Calculated properties

| Formula | Symmetry | Theory | Result |
|---|---|---|---|
| Y2MgSn9 | P4/mmm | r2SCAN | abs. cross section per particle volume (small sphere in water, 400–700 nm) 8.9 μm²/μm³; abs. cross section per particle volume (small sphere in water, 700–1350 nm) 1.8 μm²/μm³ |
| magnesium indium chromium fluoride (MgIn$_{2}$CrF$_{6}$) | I4/mmm | r2SCAN+U | depth of the opposite-spin VBM below the overall VBM 1.51 eV; onset of opposite-spin states above the bottom of the conduction band 0.45 eV |